Computed values

## Ni<sub>2</sub>PtAu intermetallic (P4/mmm)
r²SCAN results
total DOS at the Fermi energy calculated with SOC: 0.97 per eV per atom

## magnesium iridium oxide (MgIrO<sub>4</sub>) (P2<sub>1</sub>/c)
r²SCAN results
stiffness coefficient c<sub>46</sub>: -44.7 GPa